{"compound": "Zr2Be16Al", "space_group": "R3m, No. 160", "method": "DFT (r2SCAN)", "crystal density [g cm⁻³]": 3.15, "cohesion energy [eV/atom]": 4.22, "electronic DOS g(E_F) [per eV per atom]": 0.132}
{"compound": "MoONH", "space_group": "P3m1, No. 156", "method": "hybrid DFT (HSE06)", "calculated bandgap [eV]": 1.76}